Computed values

[DFT (PBEsol)] YPd6Zn5, (010) surface slab, approximately 12 Å in thickness, {110}-oriented in the parent tetragonal frame, lithium in place of the outermost palladium: work function = 3.73 eV
[r2SCAN+SOC] Ta3B2 (P4/mbm), gold dopant on a tantalum site (Au_Ta) (12-fold site), 1-in-18 replacement: density of states within about 0.4 eV of the Fermi level = 0.281 states/eV per atom
[DFT (PBEsol)] WAs2 (C2/m), chromium dopant on a tungsten site (Cr_W), 1-in-12 replacement: density of states within about 0.4 eV of the Fermi level = 0.420 states/eV per atom, spin polarisation near the Fermi level = 0.08 %, net spin moment of the cell = 0.394 μB, largest spin moment on one atom = 0.398 μB
[DFT (PBEsol)] LiCu2TaSeS3 (Cm) (remark: doubtful): hole mass (harmonic mean over directions) = 0.791 m_e
[SevenNet-l3i5 (machine-learned potential)] La3AlO (Pm-3m), sulfur dopant on an oxygen site (S_O), 1-in-8 replacement: substitution energy = 3.19 eV
[optPBE-vdW] TaVB4 (P6/mmm), (11-20) surface, 9.1 Å film (remark: doubtful: it includes the strain energy of another functional's geometry): surface energy = 2.76 J/m²
[HSE06 hybrid DFT] Ag2HgGeS3Se (010) surface (Cm), d_slab = 4.0 Å: electron affinity = 3.70 eV
[r2SCAN meta-GGA] Zr2FePtSb2 (I-42d), neutral Pt vacancy, 24-atom cell: mean outward shift of the defect site's first shell of neighbours = -0.091 Å, largest shift of a host atom = 0.155 Å
[DFT (PBEsol)] BaCuTeO6 (11-20) surface (P312), d_slab = 10.3 Å: work function = 6.76 eV
[r2SCAN+rVV10] Cs2NiPo2 (010) surface (Immm), d_slab = 12.6 Å (remark: doubtful: it includes the strain energy of another functional's geometry): surface energy = 0.43 J/m²
[DFT (PBEsol)] TaWC (P-3m1): density of states within about 0.4 eV of the Fermi level = 0.345 states/eV per atom, shear modulus (Hill average) = 167.7 GPa, Young's modulus (Hill average) = 423.9 GPa, elastic constant C11 = 531.1 GPa, elastic constant C12 = 163.6 GPa, elastic constant C13 = 191.9 GPa
[PBEsol+DMFT] Ca2MnWN4 (Pmn2_1), neutral nitrogen vacancy defect (Vac_N) (site 2 of 3), simulation box of 32 atoms: largest lasting moment of a d shell in the paramagnet = 4.685 μB, largest instantaneous moment of a d shell = 4.721 μB
[B3LYP] B5P2As2Sb (R3m), Bi substituting for As (site 2 of 2), 1 in 6: calculated widest gap near the Fermi level = 1.616 eV, calculated gap between filled and empty levels = 1.616 eV
[DFT (PBEsol)] NbCrSi (P-62m), (10-10) surface, 22.8 Å film: density of states within about 0.2 eV of the Fermi level = 0.594 states/eV per atom, spin polarisation near the Fermi level = -0.59 %, largest spin moment on one atom = 1.704 μB
[HISS] HfVO4 (001) surface (P2_1/c), d_slab = 14.6 Å: calculated band gap = 1.80 eV
[HSE06 hybrid DFT] Pb3SnS4 (Pmn2_1), neutral tin on the lead site (Sn_Pb) (site 1 of 2), simulation box of 32 atoms: mean outward shift of the defect site's first shell of neighbours = -0.017 Å, largest shift of a host atom = 0.123 Å
[GAM] trigonal Se (P3_121), manganese substitutional (Mn_Se), Mn doping level: 5.56% (remark: doubtful: the moment doesn't fit the electron count, so bands are partly filled on this k-mesh): net spin moment of the cell = 3.107 μB, largest spin moment on one atom = 3.738 μB
[r2SCAN meta-GGA] Ti2Ta2AlC3 (P3m1), nitrogen dopant on a carbon site (N_C) (site 2 of 6), N doping level: 4.17%: density of states within about 0.4 eV of the Fermi level = 0.270 states/eV per atom
[r2SCAN+rVV10] RbK2Mn2F7 (I4/mmm), gallium dopant on a manganese site (Ga_Mn), 1-in-4 replacement (remark: not the ground state; doubtful: the moment doesn't fit the electron count, so bands are partly filled on this k-mesh): net spin moment of the cell = 15.88 μB, largest spin moment on one atom = 4.403 μB
[HSE06 hybrid DFT] MnB4 (Pnnm), (010) surface, 16.0 Å film: density of states within about 0.2 eV of the Fermi level = 0.068 states/eV per atom, largest spin moment on one atom = 2.167 μB
[MACE-MPA-0 (machine-learned potential)] WMo10 (C2/m): formation energy = 0.00 eV per atom
[HSE06 hybrid DFT] K2MgCoH6 (P-3), neutral lithium at an interstitial site (Li_i), 30-atom simulation cell, with respect to the elemental phases (remark: doubtful: it includes the strain energy of another functional's geometry): formation energy = 0.79 eV
[DFT (PBEsol)] ScNbCo4 (F-43m), platinum dopant on a cobalt site (Pt_Co), 1-in-16 replacement: density of states within about 0.4 eV of the Fermi level = 1.274 states/eV per atom
[r2SCAN+D3(BJ)-ATM] Hf4InN3 (P6_3/mmc), oxygen dopant on a nitrogen site (O_N) (site 2 of 2), 1-in-18 replacement: substitution energy = -0.55 eV